crystal  symmetry  theory  result
LaCrCl6  Fm-3m  DFT (PBEsol)  highest zone-centre vibration of the computed cell 352.9 cm⁻¹; largest spin moment on one atom 2.669 μB; Poisson's ratio (Hill average) 0.327
Lu2SbPO8  P-42m  DFT (PBEsol)  highest zone-centre vibration of the computed cell 895.7 cm⁻¹
Ba3BiAsS8  P3m1  PET-OMat-S (machine-learned potential)  highest zone-centre vibration of the computed cell 417.1 cm⁻¹
ZrW2O8  P-3m1  PET-OMat-S+D3(BJ) (machine-learned potential)  highest zone-centre vibration of the computed cell 1006 cm⁻¹